[r²SCAN+rVV10] EuLu2Te4 [P2/m, #10]: plasma frequency = 0.48 eV, rms Fermi velocity = 1.82 ×10⁵ m/s, resistivity times mean free path = 602 ×10⁻¹⁶ Ω m², lowest plasma frequency = 0.17 eV, highest plasma frequency = 0.57 eV, resistivity times mean free path along best axis = 454 ×10⁻¹⁶ Ω m²
[r²SCAN] Zr2Se [P63/mmc]: plasma frequency = 1.85 eV, rms Fermi velocity = 2.43 ×10⁵ m/s, resistivity times mean free path = 37.8 ×10⁻¹⁶ Ω m², lowest plasma frequency = 1.53 eV, highest plasma frequency = 1.99 eV, resistivity times mean free path along best axis = 34.4 ×10⁻¹⁶ Ω m²
[r²SCAN+rVV10] La6Sn2SbSe3 [C2/m, #12]: plasma frequency = 2.51 eV, rms Fermi velocity = 5.55 ×10⁵ m/s, resistivity times mean free path = 44.3 ×10⁻¹⁶ Ω m², lowest plasma frequency = 2.16 eV, highest plasma frequency = 2.73 eV, resistivity times mean free path along best axis = 37.7 ×10⁻¹⁶ Ω m²
[r²SCAN] Hf4AlSnN2 [P-6m2]: plasma frequency = 4.53 eV, rms Fermi velocity = 6.29 ×10⁵ m/s, resistivity times mean free path = 16.0 ×10⁻¹⁶ Ω m², lowest plasma frequency = 3.04 eV, highest plasma frequency = 5.12 eV, resistivity times mean free path along best axis = 13.4 ×10⁻¹⁶ Ω m²